First-principles data

GGA-PBEsol run on Ca3RhZn3 (P-1), Ga substituting for Zn (3-fold site), 1 in 12 finished: N(E) within ~0.4 eV of E_F = 0.608 states/eV per atom
r²SCAN+rVV10 run on tungsten carbide W₄C₃ (R3̄m) finished: N(E) within ~0.4 eV of E_F = 0.483 states/eV per atom